Calculated properties

The reaction ZnEt2 → ZnEt* + Et* (dissociative adsorption) on bare Ru(0001) facet (1.01 nm² surface cell) was studied in RPBE//r2SCAN+rVV10 (remark: not checked against measurements), where its energy of reaction, from isolated reactants to product equals -0.80 eV and its best-site reaction energy, separated reactants to product (best of the sites found) equals -1.01 eV.